Calculated properties

reaction Co(iPr-amd)2* → Co(iPr-amd)* + iPr-amd* on Co(0001), iPr-amd: N,N'-diisopropylacetamidinate by rev-vdW-DF2 (remark: DFT didn't follow the whole path) -> cobalt-nitrogen distance in the activated complex (bond being broken) 2.87 Å, transition-state imaginary-mode wavenumber with immobile slab atoms, sign dropped 46 cm⁻¹, net Bader charge of the adsorbate at the transition state -0.85 e, ZPE correction to E$_{a}$,fwd -0.05 eV